* aqueous-phase ligand substitution [Ag(H2O)5]⁺ + Br⁻ → [AgBr(H2O)2] + 3 H2O: ωB97M-V/SMD//B3LYP-D4 with no outer waters (remark: this method missed its lab check; the method's mean absolute error on like measurements is 9.3 log units; a structure keeps a stray imaginary mode) log10 of the binding constant at 25 °C 12.9, standard Gibbs energy of reaction at 25 °C -73.7 kJ/mol
* a free-standing (-111) film of 6 cation layers cut from monoclinic (P21/c) Hf0.5Zr0.5O2, Hf and Zr in alternate planes, with 2 H2O taken up on each face, doped with 2 La for Hf and 1 O vacancy per 44 Å² cell, dopants in the middle layers: PBEsol on r²SCAN+rVV10 geometries (remark: not checked against measurements; sensitive to the arrangement of H; its sign can depend on which middle layer the dopants took) change on doping in the vacuum-level step (face with the higher vacuum level before doping minus face with the lower vacuum level before doping) -0.29 eV
* aqueous OH⁻-mediated cleavage of Si-B in SiF3-BH3⁻, a cluster mimicking B-doped silicon, 3 extra explicit H2O, [etchant] = 1 M, associative pathway: ωB97M-V/SMD//B3LYP-D4 (remark: this method missed its lab check; continuum solvation is poor at so high a charge) Gibbs energy of the third intermediate relative to the separated reactants (adduct, 25 °C) 2.6 kJ/mol, Gibbs energy of the product complex relative to the separated reactants (25 °C) -111.0 kJ/mol
* a-InGaO (In:Ga = 1:5), O atom (neighbours Ga at 1.82 Å (which has 4 O), Ga at 1.83 Å (4 O), Ga at 2.08 Å (3 O); 3.13 Å from the defect) at an O vacancy holding one H (charge -1; as H on metal; the missing O was bonded to 4 Ga; nearest metals Ga at 1.4 Å, Ga at 1.8 Å, Ga at 2.3 Å, Ga at 2.5 Å and Ga at 3.3 Å): LAK ΔSCF on r²SCAN geometries (remark: not checked against measurements; a learned potential made the glass; it may ionize in a larger cell; metals trap two of the electrons, and in HSE06 such forms are almost never as stable as charge +1; without the cell's charged background, about 0.2 eV higher per unit of positive charge) core-level O 1s binding-energy shift (relative to its element's mean in the defect-free film) -0.18 eV
* β-gallium(III) oxide (C2/m, #12), Au_Ga center, charge -1, spin 1/2, on the Ga site with 6 O at a mean 2.00 Å, about C1 symmetry, nucleus: O with 3 Ga at 1.85 to 2.05 Å and 1 Au at 2.25 Å, 2.25 Å from the atom with the most spin: r²SCAN on HSE06 geometries (remark: in a test radical the isotropic part was over 25% off the all-electron value) isotropic ¹⁷O hyperfine coupling a -67.1 MHz, axial ¹⁷O hyperfine coupling b (A∥ = a + 2b) -16.0 MHz
* α-cristobalite SiO2(101) with 4.9 NH2 per nm², reaction N-H* + SiH(NMe2)3 → N-SiH(NMe2)2* + HNMe2 (first ligand exchange), 1.63 nm² cell: RPBE//r²SCAN+rVV10 (remark: not checked against measurements; the surface is metastable, as it has a lower form) adsorption energy before reaction (negative if bound) 0.49 eV, reaction energy (from the separated reactants to the separated products) 0.19 eV, reaction energy (from the separated reactants to the separated products, at the best site found) 0.16 eV, reaction energy (from the separated reactants to the adsorbed products, before desorption) 0.54 eV, desorption energy of the gaseous product -0.35 eV
* N2O adsorbed on Ir(111) with a precoverage of 2.9 PF3 nm⁻², surface cell area 1.03 nm²: RPBE//rev-vdW-DF2 (remark: the same calculation in rev-vdW-DF2 missed its lab check on clean surfaces) adsorption energy (negative if bound) 0.27 eV, change in adsorption energy from the clean surface (positive if weaker) 0.01 eV
* a-InZnO (In:Zn = 2:1), O atom (bonded to 3 In; 2.91 Å from the defect) at an O vacancy holding one H (charge -1; as H on metal; the missing O was bonded to 3 In and 1 Zn; nearest metals In at 1.8 Å, In at 2.3 Å, Zn at 2.7 Å, In at 3.7 Å and In at 3.8 Å): r²SCAN (remark: not checked against measurements; a learned potential made the glass; it may ionize in a larger cell; metals trap two of the electrons, and in HSE06 such forms are almost never as stable as charge +1; without the cell's charged background, about 0.2 eV higher per unit of positive charge; with the core hole its sign may differ) initial-state O 1s binding-energy shift (relative to its element's mean in the defect-free film) 0.19 eV, initial-state O 1s binding-energy shift (relative to the same atom without the defect) 0.50 eV
* CH4 adsorbed on fluorinated wurtzite ZnO(0001), with 5.6 bridging F per nm², coverage 0.92 per nm², intact: r²SCAN+rVV10 (remark: the slab has an unscreened polarization field) deformation energy of the surface 0.01 eV, deformation energy of the adsorbate 0.01 eV, interaction energy of the deformed adsorbate and surface -0.37 eV, nonlocal dispersion term of the adsorption energy -0.14 eV, zero-point energy change on adsorption 0.03 eV, highest harmonic wavenumber of the adsorbate 3134 cm-1
* the reaction CH3OH* → CH2OH* + H* on Mo(321) precovered with 1.2 C6H6 per nm², 1.67 nm² cell: rev-vdW-DF2 (remark: this method missed its lab check on clean surfaces' barriers) activation barrier from the adsorbed reactant 0.64 eV, reverse activation barrier from the separately adsorbed products 1.26 eV
* monoclinic ZrO2 (P21/c), Ag on Zr's site, net spin 0 μB at charge -1 and 1 μB at charge -2: HSE mass-weighted displacement ΔQ between the charge states (-1/-2) 2.97 amu^½ Å, largest displacement of an atom between the charge states (-1/-2) 0.23 Å
* amorphous Al2O3 with 7.2 F/nm², ligand transfer F* + AlCl3 → Cl* + AlFCl2, which hands Cl to a top Al atom (originally bonded to 2 O and 2 F), 1.11 nm² surface cell: transition-state theory on rev-vdW-DF2//r²SCAN+rVV10 (remark: r2SCAN+rVV10 missed its lab check on barriers; one patch of a glass that a learned potential made; the barrier may be largely the molecule's release from another site; the products lie above the transition state; the surface is metastable, as it has a lower form) log10 of the rate constant of crossing the barrier in s⁻¹ (from the adsorbed state, 150 °C) 2.3, log10 of the rate constant of crossing the barrier in s⁻¹ (from the adsorbed state, 250 °C) 4.2, log10 of the rate constant of crossing the barrier in s⁻¹ (from the adsorbed state, 350 °C) 5.5
* AlN(10-10) with all Al on-top sites singly occupied by NH2 and all N on-top sites by H, band of the Hf-N stretch of NH2 bonded to Hf (mixed with the antisymmetric Al-N stretch of NH bonded to three Al; one mode per cell) at the reacting site before the step N-H* + N-Hf(NH2)3* → (N)2Hf(NH2)2* + NH3 (earlier: HfCl4 binds at N-H and loses Cl as HCl, then NH3 replaces the grafted group's Cl with NH2, releasing HCl (three times)), cell area 0.9 nm²: r²SCAN+rVV10 (remark: less sure, as it couples to atoms that were held) share of the named motion in the band 31 %
* CoSi2(111) without adsorbates, its outer trilayer consisting of one Co plane between two Si planes, Cl atom (bonded to W; Cl-W 2.30 Å) of intact adsorbed WCl5, at a coverage of 0.91/nm²: PBEsol ΔSCF on r²SCAN+rVV10 geometries (remark: its lab check passed, but had no case like this; may be in another magnetic state; at best metastable, as a reacted form is lower) core-level Cl 2p3/2 binding energy (from the Fermi level, calibrated to one measured line) 198.08 eV
* the reaction SiH3N(CH3)2* → SiH2N(CH3)2* + H* on Si-terminated PtSi(011) (axes b < a < c) precovered with 6.3 Cl per nm², 1.58 nm² cell: RPBE//rev-vdW-DF2 (remark: it binds differently on the clean surface) energy of the transition state less that on the clean surface, both relative to the gas 2.34 eV
* W(110), with half a layer of O in threefold hollows (2×1), band of the symmetric C-H stretch of CH3 bonded to N (one mode per cell) at the reacting site after the step SiMe3(NMe2) → SiMe3* + NMe2*, 1.1 nm² cell: rev-vdW-DF2 (remark: such values missed their lab check in r2SCAN+rVV10; the product may have lower forms) harmonic wavenumber 2905 cm-1
* interstitially incorporated N2 molecule in amorphous gallium-zinc oxide (Ga:Zn molar ratio of 1:2), averaged over sites adjacent to voids, E_F at the CBM, relative to N2 gas: HSE (remark: a learned potential made the glass; not checked against measurements; without dispersion) formation energy (charge 0) 0.59 eV
* In-Ga-Zn oxide (amorphous, 2:3:1 metal atomic ratio), Ga atom (neighbours O at 1.82, 1.82, 1.90 and 1.92 Å; nearest metal Ga at 2.65 Å; 3.52 Å from the defect) at an O vacancy (charge +2; the missing O was bonded to 2 Ga and 1 Zn; nearest metals Ga at 2.0 Å, Zn at 2.1 Å, Zn at 2.7 Å, Ga at 3.2 Å and Ga at 3.2 Å): r²SCAN (remark: not checked against measurements; a learned potential made the glass; includes a lasting rearrangement of the glass; without the cell's charged background, about 0.2 eV higher per unit of positive charge; with the core hole its sign may differ) initial-state Ga 1s binding-energy shift (relative to its element's mean in the defect-free film) 0.76 eV, initial-state Ga 1s binding-energy shift (relative to the same atom without the defect) 0.69 eV
* non-crystalline HfF4, reaction Hf(OCH3)3* + F* → Hf vacancy + HfF(OCH3)3(g) at a top Hf atom (originally bonded to 6 F), 1.39 nm² surface cell: r²SCAN+rVV10 (remark: not checked against measurements; one site of one small amorphous model) desorption energy of the etch product 3.91 eV
* La+Mo co-substituted Hf0.5Zr0.5O2 with the tetragonal P42/nmc structure (cation-site fractions: 12.5% La, 6.25% Mo), zero external stress, random alloy modelled by one Hf13Zr13La4Mo2O64 SQS: HSE06 on r²SCAN+rVV10 geometries (remark: not checked against measurements; the tetragonal cell is distorted, and is tetragonal only on average) calculated band gap (counting any defect levels) 3.7 eV
* Y_Mo with an adjacent Te vacancy in freestanding single-layer 2H-MoTe2: rev-vdW-DF2 (remark: its spin or shape changed in this method; not checked against measurements) binding energy (positive if they attract) (between neutral defects) 0.77 eV
* gas-phase protolysis Ru(C2H5)Cp(CO)2 + PH3 → Ru(PH2)Cp(CO)2 + C2H6: ωB97M-V//ωB97X-D3(BJ) (remark: this method missed its lab check on transition metals' reaction enthalpies) reaction enthalpy at 298 K -91.7 kJ/mol, Gibbs energy of reaction at 100 °C and 1 bar -94.2 kJ/mol, Gibbs energy of reaction at 200 °C and 1 bar -94.9 kJ/mol, Gibbs energy of reaction at 300 °C and 1 bar -95.5 kJ/mol, Gibbs energy of reaction at 400 °C and 1 bar -96.0 kJ/mol
* borosilicate glass with an atomic ratio B:Si = 4:15 (modeled as Si30B8O72), one NH3 molecule, at one cell's bottleneck, in a ring of 7 Si and 7 O atoms, centred 1.27 Å from the nearest atom of the undisturbed glass, closest contact H to O 1.86 Å, at the transition state: r²SCAN+rVV10 (remark: the glass is a bond-switching model; a lower path may be missing) harmonic wavenumber of the guest with the glass held still (highest mode) 3490 cm-1, harmonic wavenumber of the guest with the glass held still (2nd highest mode) 3470 cm-1, harmonic wavenumber of the guest with the glass held still (3rd highest mode) 3400 cm-1, harmonic wavenumber of the guest with the glass held still (4th highest mode) 1630 cm-1, harmonic wavenumber of the guest with the glass held still (5th highest mode) 1610 cm-1, harmonic wavenumber of the guest with the glass held still (6th highest mode) 1360 cm-1
* Si–N bond cleavage in Si(NHSiH3)(NH2)2-NH2 (a silicon nitride cluster model) by HF2⁻ with NH4⁺ in aqueous solution, 3 extra explicit H2O, [preassociated etchant] = 1 M, associative alternative to the lowest-energy path found: ωB97M-V/C-PCM//B3LYP-D4 (remark: this method missed its lab check; ωB97M-V's Si-N barriers are far below those from measured etch rates) Gibbs energy barrier at 25 °C (largest rise from the reactants or any minimum reached first) 40.3 kJ/mol